Crystal & Symmetry & Case & Method & Remark & Result \\
\hline
LaYGe3 & Cmcm & - & DFT-PBEsol & without LO-TO splitting & ω$_{max}$(Γ) 220 cm^-1 \\
Nb-V-Ir compound Nb$_{4}$VIr$_{5}$ & P4/mmm & - & DFT-PBEsol & - & mean density of states in a window of roughly ±0.2 eV centred on E$_{F}$ 0.899 states/eV per atom; polycrystalline shear modulus in the Voigt-Reuss-Hill approximation 120.3 GPa; Hill Young's modulus E$_{H}$ 316.3 GPa; C11 467.1 GPa; C12 150.3 GPa; C13 219.4 GPa \\
zirconium niobium palladium antimonide (ZrNbPd$_{12}$Sb$_{2}$) & I4/mmm & - & r2SCAN+SOC & doubtful: it includes the strain energy of another functional's geometry & formation energy referenced to the P4/mmm phases of ZrPd$_{6}$Sb and NbPd$_{6}$Sb -1.335 meV/atom \\
yttrium telluride (Y$_{2}$Te$_{3}$) & Fddd & - & evGW0@PBEsol & - & calculated largest energy gap near the Fermi level 1.323 eV; calculated HOMO-LUMO gap 1.323 eV \\
iridium nickel antimonide (IrNi$_{2}$Sb$_{6}$) & P-31m & - & MACE-MPA-0 (machine-learned potential) & without LO-TO splitting & ω$_{max}$(Γ) 227 cm^-1 \\
V-Ir compound VIr$_{7}$ & Fm-3m & Va$_\text{Ir}^{×}$ center (next to 12 Ir), Ir-rich limit, 32-atom supercell & DFT (LDA) & doubtful: it includes the strain energy of another functional's geometry & E$_{form}$ 3.02 eV \\
Cs2MgCdSbAs & I212121 & - & DFT (LDA) & - & enthalpy of formation -0.65 eV per atom \\
IrCo2NiGa4 & R-3m & - & HISS & - & total magnetic moment per atom 0.34 μB/atom \\